Computed values

## amorphous InGaZnO4 of low density (5.24 g/cm³), O atom (bonded to 2 In and 1 Zn at 1.95 to 2.13 Å), defect-free, quenched sample 8
r²SCAN results
remark: such values missed their lab check; a learned potential made the glass
nuclear quadrupole coupling constant C_Q of ¹⁷O: 5.00 MHz
asymmetry parameter η of the electric field gradient tensor: 0.62

## In-Ga-Zn oxide (amorphous, 1:1:2 metal atomic ratio), O atom (bonded to 1 Ga and 2 Zn; to 1 In, 1 Ga and 2 Zn without the defect; 2.49 Å from the defect) at an O vacancy (charge 0; the missing O was bonded to 1 In, 1 Ga and 2 Zn; nearest metals In at 1.5 Å, Zn at 2.2 Å, Zn at 2.3 Å, Ga at 2.7 Å and Zn at 3.5 Å)
HSE06 on r²SCAN geometries results
remark: such values missed their lab check; a learned potential made the glass
nuclear quadrupole coupling constant C_Q of ¹⁷O: 4.97 MHz

## amorphous Ga2O3 (a-Ga2O3), O atom (bonded to 3 Ga; 2.88 Å from the defect) at interstitial H (charge -1; as a hydroxyl; nearest metals Ga at 2.6 Å, Ga at 2.6 Å, Ga at 2.8 Å, Ga at 2.9 Å and Ga at 3.1 Å)
HSE06 on r²SCAN geometries results
remark: such values missed their lab check; a learned potential made the glass; metals trap two of the electrons, and in HSE06 such forms are almost never as stable as charge +1; includes a lasting rearrangement of the glass; the sign means little, as η is near 1
nuclear quadrupole coupling constant C_Q of ¹⁷O: 5.55 MHz

## In-Ga-Zn oxide (amorphous, 5:1:3 metal atomic ratio), O atom (bonded to 3 In; 2.99 Å from the defect) at interstitial H (charge +1; as a hydroxyl; nearest metals In at 2.5 Å, In at 2.7 Å, Zn at 2.8 Å, In at 2.9 Å and In at 3.0 Å)
HSE06 on r²SCAN geometries results
remark: such values missed their lab check; a learned potential made the glass; the sign means little, as η is near 1
nuclear quadrupole coupling constant C_Q of ¹⁷O: -3.31 MHz

## amorphous InGaO_x (In/Ga = 1/5), O atom (bonded to 1 In and 2 Ga; 3.47 Å from the defect) at an O vacancy holding one H (charge +1; as H on metal; the missing O was bonded to 3 Ga; nearest metals Ga at 2.0 Å, Ga at 2.2 Å, Ga at 2.7 Å, Ga at 3.0 Å and Ga at 3.3 Å)
LAK on r²SCAN geometries results
remark: such values missed their lab check; a learned potential made the glass; includes a lasting rearrangement of the glass
nuclear quadrupole coupling constant C_Q of ¹⁷O: 5.40 MHz

## amorphous GaZnO_x (Ga/Zn = 1/2), O atom (bonded to 4 Zn; 2.81 Å from the defect) at an O vacancy holding one H (charge -1; as H on metal; the missing O was bonded to 1 Ga and 3 Zn; nearest metals Zn at 1.5 Å, Zn at 1.6 Å, Zn at 1.8 Å, Zn at 2.0 Å and Zn at 3.3 Å)
r²SCAN results
remark: such values missed their lab check; a learned potential made the glass; metals trap two of the electrons, and in HSE06 such forms are almost never as stable as charge +1
nuclear quadrupole coupling constant C_Q of ¹⁷O: 2.49 MHz
asymmetry parameter η of the electric field gradient tensor: 0.56

## amorphous In-Ga-Zn oxide (In:Ga:Zn = 5:1:6), O atom (bonded to 3 In and 1 Zn; 2.82 Å from the defect) at an O vacancy holding one H (charge +1; as H on metal; the missing O was bonded to 2 In and 2 Zn; nearest metals Zn at 1.9 Å, In at 2.0 Å, In at 2.2 Å, Zn at 2.4 Å and Zn at 3.0 Å)
r²SCAN results
remark: such values missed their lab check; a learned potential made the glass
nuclear quadrupole coupling constant C_Q of ¹⁷O: -2.24 MHz
asymmetry parameter η of the electric field gradient tensor: 0.41

## In-Ga-Zn oxide (amorphous, 1:2:1 metal atomic ratio), O atom (bonded to 1 In and 3 Ga; to 2 In and 2 Ga without the defect; 2.12 Å from the defect) at an O vacancy (charge 0; the missing O was bonded to 1 In and 2 Ga; nearest metals In at 1.6 Å, Ga at 1.7 Å, Ga at 2.1 Å, Ga at 3.5 Å and Ga at 3.7 Å)
HSE06 on r²SCAN geometries results
remark: such values missed their lab check; a learned potential made the glass
nuclear quadrupole coupling constant C_Q of ¹⁷O: 2.69 MHz

## amorphous In-Ga-Zn oxide (In:Ga:Zn = 1:3:6), O atom (bonded to 2 In and 2 Zn at 1.93 to 2.26 Å), defect-free, quenched sample 3
r²SCAN with semicore states results
remark: such values missed their lab check; a learned potential made the glass
nuclear quadrupole coupling constant C_Q of ¹⁷O: -2.71 MHz

## amorphous InGaO_x (In/Ga = 1/1), O atom (bonded to 1 In and 2 Ga at 1.84 to 2.16 Å), defect-free, quenched sample 4
r²SCAN with semicore states results
remark: such values missed their lab check; a learned potential made the glass
nuclear quadrupole coupling constant C_Q of ¹⁷O: 3.97 MHz

## In-Ga-Zn oxide (amorphous, 3:1:1 metal atomic ratio), O atom (bonded to 2 In and 2 Zn; 3.83 Å from the defect) at interstitial H (charge -1; as H on metal; nearest metals Ga at 1.7 Å, In at 1.8 Å, Zn at 2.7 Å, In at 3.2 Å and In at 3.3 Å)
r²SCAN results
remark: such values missed their lab check; a learned potential made the glass; usually not the lowest form at this charge
nuclear quadrupole coupling constant C_Q of ¹⁷O: 4.25 MHz
asymmetry parameter η of the electric field gradient tensor: 0.24

## amorphous InZnO_x (In/Zn = 1/1), O atom (bonded to 3 In at 2.07 to 2.15 Å), defect-free, quenched sample 3
LAK on r²SCAN geometries results
remark: such values missed their lab check; a learned potential made the glass
nuclear quadrupole coupling constant C_Q of ¹⁷O: 2.37 MHz

## amorphous Ga-Zn oxide (Ga:Zn = 5:1), O atom (bonded to 3 Ga; 3.50 Å from the defect) at interstitial H (charge +1; as a hydroxyl; nearest metals Zn at 2.4 Å, Ga at 2.6 Å, Ga at 2.6 Å, Zn at 2.8 Å and Zn at 2.8 Å)
r²SCAN results
remark: such values missed their lab check; a learned potential made the glass
nuclear quadrupole coupling constant C_Q of ¹⁷O: 4.79 MHz
asymmetry parameter η of the electric field gradient tensor: 0.73

## amorphous InZnO_x (In/Zn = 2/1), O atom (bonded to 3 In at 2.06 to 2.15 Å), defect-free, quenched sample 1
HSE06 on r²SCAN geometries results
remark: such values missed their lab check; a learned potential made the glass
nuclear quadrupole coupling constant C_Q of ¹⁷O: 5.31 MHz

## amorphous In-Ga-Zn oxide (In:Ga:Zn = 2:1:1), O atom (bonded to 1 In, 1 Ga and 1 Zn; 2.93 Å from the defect) at interstitial H (charge -1; as H on metal; nearest metals Ga at 1.7 Å, Ga at 1.7 Å, Ga at 2.8 Å, Ga at 3.1 Å and Zn at 3.3 Å)
HSE06 on r²SCAN geometries results
remark: such values missed their lab check; a learned potential made the glass; usually not the lowest form at this charge
nuclear quadrupole coupling constant C_Q of ¹⁷O: 5.34 MHz

## amorphous In-Ga-Zn oxide (In:Ga:Zn = 2:2:1), O atom (bonded to 1 In, 1 Ga and 1 Zn at 1.85 to 2.05 Å), defect-free, quenched sample 6
r²SCAN with semicore states results
remark: such values missed their lab check; a learned potential made the glass
nuclear quadrupole coupling constant C_Q of ¹⁷O: 5.22 MHz

## In-Ga-Zn oxide (amorphous, 1:3:2 metal atomic ratio), O atom (bonded to 3 Zn; to 1 Ga and 2 Zn without the defect; 2.70 Å from the defect) at an O vacancy (charge +2; the missing O was bonded to 1 In, 1 Ga and 1 Zn; nearest metals In at 2.2 Å, Ga at 2.5 Å, Zn at 2.7 Å, Zn at 3.0 Å and Ga at 3.8 Å)
r²SCAN results
remark: such values missed their lab check; a learned potential made the glass; includes a lasting rearrangement of the glass
nuclear quadrupole coupling constant C_Q of ¹⁷O: 5.71 MHz
asymmetry parameter η of the electric field gradient tensor: 0.28

## amorphous GaZnO_x (Ga/Zn = 1/1), O atom (bonded to 1 Ga and 2 Zn; 3.12 Å from the defect) at an O vacancy holding two H (charge 0; as two H on metals; the missing O was bonded to 2 Ga and 1 Zn; nearest metals Ga at 1.8 Å, Zn at 1.9 Å, Ga at 2.2 Å, Zn at 3.2 Å and Ga at 3.2 Å)
HSE06 on r²SCAN geometries results
remark: such values missed their lab check; a learned potential made the glass
nuclear quadrupole coupling constant C_Q of ¹⁷O: 5.46 MHz

## amorphous In2O3 (a-In2O3), O atom (bonded to 4 In; 2.81 Å from the defect) at interstitial H (charge +1; as a hydroxyl; nearest metals In at 2.4 Å, In at 2.4 Å, In at 2.8 Å, In at 2.9 Å and In at 3.3 Å)
r²SCAN results
remark: such values missed their lab check; a learned potential made the glass
nuclear quadrupole coupling constant C_Q of ¹⁷O: 2.40 MHz
asymmetry parameter η of the electric field gradient tensor: 0.57

## In-Ga-Zn oxide (amorphous, 4:1:1 metal atomic ratio), O atom (bonded to 2 In and 2 Zn; 2.77 Å from the defect) at interstitial H (charge -1; as H on metal; nearest metals In at 1.9 Å, In at 2.2 Å, In at 2.5 Å, In at 2.6 Å and Zn at 3.2 Å)
LAK on r²SCAN geometries results
remark: such values missed their lab check; a learned potential made the glass; usually not the lowest form at this charge; includes a lasting rearrangement of the glass; the sign means little, as η is near 1
nuclear quadrupole coupling constant C_Q of ¹⁷O: 2.27 MHz

## amorphous InZnO_x (In/Zn = 1/2), O atom (bonded to 1 In and 3 Zn; 3.22 Å from the defect) at interstitial H (charge -1; as a hydroxyl; nearest metals Zn at 2.5 Å, Zn at 2.5 Å, In at 2.5 Å, Zn at 2.6 Å and Zn at 2.8 Å)
LAK on r²SCAN geometries results
remark: such values missed their lab check; a learned potential made the glass; metals trap two of the electrons, and in HSE06 such forms are almost never as stable as charge +1
nuclear quadrupole coupling constant C_Q of ¹⁷O: -1.60 MHz

## amorphous InZnO_x (In/Zn = 1/5), O atom (bonded to 5 Zn; 2.96 Å from the defect) at interstitial H (charge +1; as a hydroxyl; nearest metals Zn at 2.4 Å, Zn at 2.5 Å, Zn at 2.5 Å, Zn at 2.6 Å and Zn at 2.7 Å)
LAK on r²SCAN geometries results
remark: such values missed their lab check; a learned potential made the glass; includes a lasting rearrangement of the glass
nuclear quadrupole coupling constant C_Q of ¹⁷O: -1.76 MHz

## amorphous Ga-Zn oxide (Ga:Zn = 2:1), O atom (bonded to 2 Ga and 2 Zn at 1.83 to 2.19 Å), defect-free, quenched sample 1
r²SCAN with semicore states results
remark: such values missed their lab check; a learned potential made the glass; the sign means little, as η is near 1
nuclear quadrupole coupling constant C_Q of ¹⁷O: 3.68 MHz

## amorphous InZnO_x (In/Zn = 1/3), O atom (bonded to 2 In and 2 Zn at 1.99 to 2.26 Å), defect-free, quenched sample 3
r²SCAN with semicore states results
remark: such values missed their lab check; a learned potential made the glass
nuclear quadrupole coupling constant C_Q of ¹⁷O: 3.07 MHz

## In-Ga-Zn oxide (amorphous, 1:1:4 metal atomic ratio), O atom (bonded to 2 In and 2 Zn; 3.32 Å from the defect) at interstitial H (charge -1; as H on metal; nearest metals Zn at 1.7 Å, Zn at 1.8 Å, Zn at 2.2 Å, Zn at 2.7 Å and Zn at 2.9 Å)
r²SCAN results
remark: such values missed their lab check; a learned potential made the glass; usually not the lowest form at this charge
nuclear quadrupole coupling constant C_Q of ¹⁷O: 1.81 MHz
asymmetry parameter η of the electric field gradient tensor: 0.21

## amorphous In-Ga oxide (In:Ga = 1:2), O atom (bonded to 2 In and 2 Ga at 1.94 to 2.21 Å), defect-free, quenched sample 1
HSE06 on r²SCAN geometries results
remark: such values missed their lab check; a learned potential made the glass
nuclear quadrupole coupling constant C_Q of ¹⁷O: 1.90 MHz

## amorphous In-Ga-Zn oxide (In:Ga:Zn = 1:4:1), O atom (bonded to 1 In and 2 Ga; 3.11 Å from the defect) at an O vacancy holding one H (charge -1; as H on metal; the missing O was bonded to 1 In and 2 Ga; nearest metals Ga at 1.7 Å, In at 1.8 Å, Ga at 2.3 Å, Ga at 3.2 Å and Ga at 3.3 Å)
LAK on r²SCAN geometries results
remark: such values missed their lab check; a learned potential made the glass; metals trap two of the electrons, and in HSE06 such forms are almost never as stable as charge +1
nuclear quadrupole coupling constant C_Q of ¹⁷O: 3.75 MHz

## amorphous In-Ga-Zn oxide (In:Ga:Zn = 10:1:1), O atom (bonded to 3 In; 3.36 Å from the defect) at an O vacancy holding one H (charge -1; as H on metal; the missing O was bonded to 3 In and 1 Zn; nearest metals In at 1.7 Å, In at 2.0 Å, In at 2.3 Å, In at 3.5 Å and In at 3.9 Å)
r²SCAN results
remark: such values missed their lab check; a learned potential made the glass; it may ionize in a larger cell; metals trap two of the electrons, and in HSE06 such forms are almost never as stable as charge +1
nuclear quadrupole coupling constant C_Q of ¹⁷O: 5.87 MHz
asymmetry parameter η of the electric field gradient tensor: 0.39

## amorphous In-Zn oxide (In:Zn = 5:1), O atom (bonded to 3 In; 3.96 Å from the defect) at an O vacancy (charge +2; the missing O was bonded to 2 In and 1 Zn; nearest metals In at 1.9 Å, Zn at 2.0 Å, In at 2.2 Å, In at 3.0 Å and In at 3.2 Å)
LAK on r²SCAN geometries results
remark: such values missed their lab check; a learned potential made the glass; the structure isn't a minimum in HSE06
nuclear quadrupole coupling constant C_Q of ¹⁷O: 3.31 MHz

## amorphous In-Ga oxide (In:Ga = 2:1), O atom (bonded to 1 In and 2 Ga; 2.64 Å from the defect) at an O vacancy holding two H (charge 0; as two H on metals; the missing O was bonded to 3 In and 1 Ga; nearest metals Ga at 1.9 Å, In at 2.2 Å, In at 2.3 Å, In at 2.5 Å and In at 3.4 Å)
HSE06 on r²SCAN geometries results
remark: such values missed their lab check; a learned potential made the glass
nuclear quadrupole coupling constant C_Q of ¹⁷O: 6.60 MHz

## In-Ga-Zn oxide (amorphous, 2:1:2 metal atomic ratio), O atom (bonded to 2 In, 1 Ga and 1 Zn; to 2 In and 1 Ga without the defect; 1.72 Å from the defect) at interstitial H (charge -1; as a hydroxyl; nearest metals Ga at 2.3 Å, In at 2.4 Å, In at 2.6 Å, Zn at 2.7 Å and In at 2.9 Å)
r²SCAN results
remark: such values missed their lab check; a learned potential made the glass; metals trap two of the electrons, and in HSE06 such forms are almost never as stable as charge +1
nuclear quadrupole coupling constant C_Q of ¹⁷O: -3.84 MHz
asymmetry parameter η of the electric field gradient tensor: 0.83

## amorphous In-Ga-Zn oxide (In:Ga:Zn = 2:3:1), O atom (neighbours Ga at 1.81 Å (which has 4 O), Ga at 1.87 Å (3 O), In at 2.24 Å (5 O); 2.45 Å from the defect) at an O vacancy holding one H (charge +1; as H on metal; the missing O was bonded to 2 In and 1 Ga; nearest metals Ga at 1.7 Å, In at 2.1 Å, In at 3.3 Å, In at 3.5 Å and Ga at 3.6 Å)
HSE06 on r²SCAN geometries results
remark: such values missed their lab check; a learned potential made the glass
nuclear quadrupole coupling constant C_Q of ¹⁷O: 5.71 MHz
asymmetry parameter η of the electric field gradient tensor: 0.38